Calculated properties

Formula & Space group & System & Functional & Remark & Formation energy [eV] \\
\hline
InAuCuBi intermetallic & P3m1, No. 156 & neutral indium vacancy, pure-element reservoirs, 36-atom supercell & HSE06 & doubtful: it includes the strain energy of another functional's geometry & 1.36 \\
Mo$_{2}$V$_{2}$S$_{7}$Te & P3m1, No. 156 & neutral molybdenum vacancy (6-fold site), pure-element reservoirs, 36-atom supercell & SOGGA & doubtful: it includes the strain energy of another functional's geometry & 6.69 \\
CsRbHgSn intermetallic & Amm2, No. 38 & neutral cesium vacancy, pure-element reservoirs, 32-atom supercell & optB88-vdW & doubtful: it includes the strain energy of another functional's geometry & 1.73 \\
Y3Zn2Al3 & Cmcm & neutral Al-on-Y antisite (next to 5 Al, 6 Y and 4 Zn), 48-atom cell, from the pure elements & optB88-vdW & doubtful: it includes the strain energy of another functional's geometry & 1.09 \\
Mg4La2IrCu & Amm2 & neutral O interstitial, 24-atom cell, from the pure elements & HSE06 & doubtful: it includes the strain energy of another functional's geometry & -4.59 \\
titanium gallium silicide (Ti$_{6}$GaSi) & P-6m2, No. 187 & neutral titanium vacancy (site 1 of 2), pure-element reservoirs, 24-atom supercell & MACE-MPA-0 (machine-learned potential) & - & 1.60 \\
Mo$_{3}$VSe$_{4}$Te$_{4}$ & P3m1, No. 156 & neutral molybdenum vacancy (site 1 of 3), pure-element reservoirs, 36-atom supercell & r2SCAN+rVV10 & - & 4.12 \\
lead tin sulfide (PbSnS$_{2}$) & P-1, No. 2 & neutral lead vacancy, pure-element reservoirs, 32-atom supercell & HSE06 & doubtful: it includes the strain energy of another functional's geometry & 0.87 \\
hafnium copper silicide (Hf$_{4}$CuSi) & P4/mcc, No. 124 & neutral oxygen interstitial, pure-element reservoirs, 24-atom supercell & HSE06 & doubtful: it includes the strain energy of another functional's geometry & -4.23 \\
Sr2PdZn & R3m & neutral Zn interstitial, 28-atom cell, from the pure elements & r2SCAN+D3(BJ)-ATM & - & 0.11 \\
magnesium palladium oxide (Mg$_{2}$PdO$_{4}$) & Imma, No. 74 & neutral magnesium vacancy (4-fold site), pure-element reservoirs, 56-atom supercell & r²SCAN & - & 8.57 \\
zirconium tantalum germanide (Zr$_{5}$TaGe$_{4}$) & P4/m, No. 83 & neutral zirconium vacancy (6-fold site), pure-element reservoirs, 30-atom supercell & LAK & doubtful: it includes the strain energy of another functional's geometry & 3.63 \\
CoPd$_{9}$Cu$_{2}$ intermetallic & P4/mmm, No. 123 & neutral hydrogen interstitial, pure-element reservoirs, 48-atom supercell & PBEsol & not the ground state & -0.22 \\
Mg$_{3}$La$_{3}$PdAu$_{2}$ intermetallic & P31m, No. 157 & neutral lanthanum-on-magnesium antisite, pure-element reservoirs, 54-atom supercell & HSE06 & doubtful: it includes the strain energy of another functional's geometry & 0.66 \\
Ti$_{8}$C$_{3}$N$_{4}$ & C2/m, No. 12 & neutral titanium vacancy (next to 3 C and 2 N), pure-element reservoirs, 30-atom supercell & PBEsol & - & 5.73 \\
strontium cobalt niobium oxide (Sr$_{2}$CoNbO$_{6}$) & Fm-3m, No. 225 & neutral strontium-on-niobium antisite, pure-element reservoirs, 40-atom supercell & mBEEF & doubtful: it includes the strain energy of another functional's geometry & 9.27 \\
Ga$_{2}$Al$_{5}$PAs$_{6}$ & Cm, No. 8 & neutral phosphorus-on-gallium antisite (next to 3 As and 1 P), pure-element reservoirs, 28-atom supercell & PBEsol & - & 2.32 \\
lanthanum scandium oxide & P2$_{1}$/m, No. 11 & neutral scandium-on-lanthanum antisite, pure-element reservoirs, 30-atom supercell & r²SCAN & - & 1.11 \\
NpAsSe & P4/nmm & neutral Se vacancy, 24-atom cell, from the pure elements & SOGGA & doubtful: it includes the strain energy of another functional's geometry & 3.87 \\
K4RhO5 & I4 & neutral O vacancy (site 1 of 2), 30-atom cell, from the pure elements & MACE-MPA-0+D3(BJ) (machine-learned potential) & - & 1.04 \\
Fe$_{12}$PtPd$_{3}$ intermetallic & Im-3m, No. 229 & neutral palladium-on-iron antisite, pure-element reservoirs, 32-atom supercell & MS-B86bl & doubtful: it includes the strain energy of another functional's geometry & -0.30 \\
NiCu$_{15}$ intermetallic & P-6m2, No. 187 & neutral hydrogen interstitial, in the copper-rich limit, using a cell of 48 atoms & BEEF-vdW & doubtful: it includes the strain energy of another functional's geometry & 0.56 \\
BaPt$_{4}$Pd$_{8}$ intermetallic & C2/m, No. 12 & neutral palladium-on-platinum antisite, pure-element reservoirs, 26-atom supercell & r²SCAN & - & 0.27 \\
CsIrS2 & P63/mmc & neutral Cs vacancy, 32-atom cell, from the pure elements & LDA & doubtful: it includes the strain energy of another functional's geometry & 2.09 \\
Hf$_{4}$ZrSSe$_{9}$ & P3m1, No. 156 & neutral zirconium-on-hafnium antisite (site 3 of 4), pure-element reservoirs, 45-atom supercell & HSE06+D3(BJ) & doubtful: it includes the strain energy of another functional's geometry & -0.03 \\
Au2Ag7InSn2 & Amm2 & neutral Ag-on-Au antisite, 36-atom cell, from the pure elements & PET-OMat-S (machine-learned potential) & - & 0.12 \\
Ta$_{7}$Mo intermetallic & P-1, No. 2 & neutral carbon interstitial, in the tantalum-rich limit, using a cell of 32 atoms & r²SCAN & - & -1.30 \\
HfSeTe & C2/m & neutral Hf interstitial, 36-atom cell, from the pure elements & r²SCAN & doubtful: it includes the strain energy of another functional's geometry & -0.29 \\
yttrium ruthenium oxide (Y$_{6}$RuO$_{12}$) & R-3, No. 148 & neutral oxygen vacancy (next to 1 Ru), pure-element reservoirs, 38-atom supercell & PBEsol & - & 1.78 \\
TaRuPtPd intermetallic & Pmmm, No. 47 & neutral ruthenium-on-tantalum antisite, pure-element reservoirs, 32-atom supercell & r2SCAN+SOC & doubtful: it includes the strain energy of another functional's geometry & 3.54 \\
CoNi$_{2}$Cu$_{3}$Al$_{6}$ intermetallic & Cmmm, No. 65 & neutral aluminum-on-copper antisite (next to 8 Al, 3 Cu and 3 Ni), pure-element reservoirs, 24-atom supercell & PET-OMat-S (machine-learned potential) & - & 1.14 \\
SnGe5 & P1 & neutral Ge vacancy (site 9 of 10), 36-atom cell, Ge-rich & optPBE-vdW & doubtful: it includes the strain energy of another functional's geometry & 0.78 \\